Simulation summary

[DFT-r2SCAN] YSc2Ag in P4mm: m(Y) = 0.30 μ_B